DFT results

Compound; Space group; Case; Method; Remark; Result
Ti2HfSe6; -; two-dimensional structure, uniaxial strain εyy = +1.2%, y in-plane and ⊥ shortest lattice vector; GGA-PBE; -; "strain energy per atom 0.579 meV per atom; uniaxial stress as force per unit width (positive for tension) 0.538 N/m"
FeTeSe; Pmn2_1; (001) in-plane biaxial strain of +2%, no out-of-plane cell relaxation; GGA-PBE; doubtful; strain energy per atom 11.72 meV per atom
MoWS4; -; two-dimensional structure, uniaxial strain εyy = +6%, y in-plane and ⊥ shortest lattice vector; Stillinger-Weber (force field); -; "strain energy per atom 31.99 meV per atom; uniaxial stress as force per unit width (positive for tension) 5.846 N/m"
GaBAsP; R3m; +1.5% uniaxial strain along [1-100], other dimensions held; DFT-LDA; -; "strain energy per atom 2.371 meV per atom; uniaxial stress (tension positive) 3.039 GPa"
anatase titanium dioxide; I4_1/amd; +1.5% (001) biaxial strain; GFN1-xTB (tight binding); -; "strain energy per atom 2.998 meV per atom; mean in-plane stress σ∥ (positive = tensile) 3.119 GPa"
Mo2WS4TeSe; -; two-dimensional structure, in-plane εxx = εyy = +3%; PET-OMAD-S (machine-learned potential); -; "strain energy per atom 23.48 meV per atom; avg. in-plane σ2D (tension > 0) 3.975 N/m"
Zn3MgO4; P-4m2; +4.5% [110] uniaxial strain; r2SCAN+rVV10; -; "strain energy per atom 4.809 meV per atom; uniaxial stress (tension positive) 3.229 GPa"
GaIn2AlO6; R3; -3% (0001) biaxial strain; MACE-MPA-0 (machine-learned potential); -; "strain energy per atom 24.83 meV per atom; mean in-plane stress σ∥ (positive = tensile) -12.21 GPa"
rutile GeO2; P42/mnm; -1% uniaxial strain along [100]; rigid-ion Morse (force field); -; "strain energy per atom 0.992 meV per atom; uniaxial stress (tension positive) -3.380 GPa"
disilicon dinitride oxide (Si2N2O); Cmc2_1; +2.4% (010) biaxial strain; PBE+D4; -; "strain energy per atom 13.47 meV per atom; mean in-plane stress σ∥ (positive = tensile) 7.595 GPa"
ZnMn4O8; C2/m; +1.6% (001) biaxial strain; CHGNet 0.3.0 (machine-learned potential); -; "strain energy per atom 3.684 meV per atom; mean in-plane stress σ∥ (positive = tensile) 3.010 GPa"
4H-germanium; -; +4.5% (0001) biaxial strain; GGA-PBE; -; "strain energy per atom 38.77 meV per atom; mean in-plane stress σ∥ (positive = tensile) 5.395 GPa"